Simulation summary

With SevenNet-l3i5 (machine-learned potential), we obtain for NiVP2 (space group P6_3/mmc, #194) a bulk modulus of 201 GPa.